{"formula": "YPt", "sg": "P63/mmc", "xc": "LDA", "calculated bandgap energy [eV]": 0.0}